With r2SCAN on HSE06 geometries, we obtain for B on Si's site next to N on Si's site in diamond cubic Si (Fd-3m) (charge -1, spin 1/2, about C3v symmetry, nucleus: Si with 4 Si at 2.35 to 2.36 Å, 8.13 Å from the atom with the most spin, mean of 3 alike) (remark: sensitive to the k-mesh; rough, as it's sensitive to the k-mesh; the isotropic part lacks core polarization) a ²⁹Si isotropic hyperfine coupling constant of -5.43 MHz and a ²⁹Si anisotropic hyperfine parameter b (with A∥ = a + 2b) of -0.30 MHz.